{"compound": "bixbyite In₂O₃", "space_group": "Ia3̄, No. 206", "system": "complex of a C-on-O substitution and a N-on-O substitution, charge +3, C1 symmetry, local vibrational mode: the 3rd highest of 7", "method": "RPBE at r2SCAN's lattice", "remark": "its lab check passed, but had no case like this", "harmonic vibrational wavenumber [1/cm]": 969}